First-principles data

SnS-structured monolayer SnTe, ε_biaxial = +2%, homogeneous +P to −P switching, clamped cell by LDA (remark: not checked against measurements) -> switching barrier 0.55 meV per 4-atom cell
SnS-structured monolayer GeS, ε_biaxial = +2%, homogeneous +P to −P switching, clamped cell by PBEsol (remark: not checked against measurements) -> switching barrier 119.74 meV per 4-atom cell
SnS-structured monolayer GeSe, at +2% strain along the zigzag axis with the other axis held, uniform polarization reversal at fixed lattice by LDA (remark: not checked against measurements) -> switching barrier 8.60 meV per 4-atom cell